Computed values

- tetragonal Mn2Ni2GeSb in I-42d: r²SCAN shear modulus μ 53 GPa, Young's modulus E 137 GPa